{"compound": "orthorhombic Nb3Co4Ge4", "space_group": "Immm", "method": "DFT-PBEsol", "cell volume per atom [Å³/atom]": 14}
{"compound": "trigonal InAlBP3(11-20) surface", "space_group": "P3m1", "system": "9.3 Å slab", "method": "DFT-HSE06", "theoretical E_g [eV]": 1.2}
{"compound": "rhombohedral ZnAlAsSe", "space_group": "R3m", "method": "DFT-HSE06", "theoretical maximum bandgap in the neighbourhood of the Fermi energy [eV]": 2.426, "theoretical E_LUMO − E_HOMO [eV]": 2.426}
{"compound": "monoclinic Nb2Mo2CN3", "space_group": "P2/m", "method": "PET-MAD-S 1.6 (machine-learned potential)", "cell volume per atom [Å³/atom]": 10}